rev-vdW-DF2 run on Mn_3/InP(110) (clean surface), unreacted with the surface (remark: the same calculation in r2SCAN+rVV10 missed its lab check; an atom lies within the surface; rests on an intact structure that is metastable against reacting with the surface; the flat form isn't level) finished: heaped or upright minus flat-lying energy difference = 0.15 eV
RPBE run on a 4-atom Mg cluster on bare WC(0001), ending in W, unreacted with the surface (remark: the same calculation in r2SCAN+rVV10 missed its lab check) finished: heaped or upright minus flat-lying energy difference = 0.87 eV